MS1 predicts that neutral Zr on the Ga site in Ga2PtZr2 (P4/mbm, no. 127) (pure-element reservoirs, 30-atom supercell) (remark: doubtful: it includes the strain energy of another functional's geometry) has a formation energy of 2.80 eV. PET-MAD-S 1.6 (machine-learned potential) gives a neutral Sr interstitial in Sr2In7Ge (P-4m2) (30-atom cell, from the pure elements) a formation energy of 2.82 eV. PBEsol+D3 gives neutral P on the Ga site (next to 3 As and 1 P) in Al5Ga2PAs6 (Cm, no. 8) (pure-element reservoirs, 28-atom supercell) (remark: doubtful: it includes the strain energy of another functional's geometry) a formation energy of 2.27 eV. DFT (LDA) gives neutral interstitial S in La6NSe3S2 (C2/m, no. 12) (pure-element reservoirs, 36-atom supercell) (remark: doubtful: it includes the strain energy of another functional's geometry) a formation energy of -2.82 eV. DFT-PBEsol gives neutral Ti on the Mg site in Ti5Mg (P-6m2, no. 187) (supercell size: 24 atoms, chemical potential limit: Ti-rich) a formation energy of 0.16 eV. PET-OMat-S (machine-learned potential) gives neutral N on the C site (site 2 of 2) in Nb5C4N (R-3m, no. 166) (pure-element reservoirs, 40-atom supercell) a formation energy of -1.10 eV. r2SCAN+rVV10 gives a neutral Mn vacancy in MnCO3 (P2/c, no. 13) (pure-element reservoirs, 40-atom supercell) (remark: not the ground state) a formation energy of 4.28 eV. DFT-r2SCAN predicts that a neutral Ti vacancy (next to 4 Mo, 4 Pt and 6 Ti) in PtMo2Ti3 (P4/mmm, no. 123) (pure-element reservoirs, 24-atom supercell) has a formation energy of 3.49 eV. PBEsol+D3 gives a neutral Ag vacancy in Ag2SrBaSb2 (P-3m1, no. 164) (pure-element reservoirs, 24-atom supercell) (remark: doubtful: it includes the strain energy of another functional's geometry) a formation energy of 0.74 eV. r2SCAN+rVV10 predicts that neutral B on the N site in rhombohedral BN (supercell size: 64 atoms, chemical potential limit: B-rich) has a formation energy of 4.67 eV. SCAN+rVV10 gives a neutral Ag vacancy (site 1 of 2) in SnCdAg2S4 (Pm, no. 6) (pure-element reservoirs, 32-atom supercell) (remark: doubtful: it includes the strain energy of another functional's geometry) a formation energy of 1.00 eV. MACE-MPA-0 (machine-learned potential) predicts that neutral interstitial Rh in Ga5RhZr3 (P31m, no. 157) (pure-element reservoirs, 27-atom supercell) has a formation energy of 2.06 eV. MACE-MPA-0 (machine-learned potential) predicts that neutral Nb on the Zr site in a sheet of NbZrHfS6 (pure-element reservoirs, 36-atom supercell) has a formation energy of 1.70 eV. r2SCAN+rVV10 gives a neutral Tc vacancy in TcBr3 (Pmmn, no. 59) (supercell size: 32 atoms, chemical potential limit: Br-rich) a formation energy of -1.44 eV. DFT-HSE06 predicts that a neutral Mg vacancy in InSc2Mg (Cmcm, no. 63) (pure-element reservoirs, 32-atom supercell) (remark: doubtful: it includes the strain energy of another functional's geometry) has a formation energy of 1.41 eV. DFT-PBEsol gives a neutral N vacancy (next to 6 Hf) in Hf3Ti2C2N3 (R-3m) (40-atom cell, from the pure elements) a formation energy of 3.33 eV.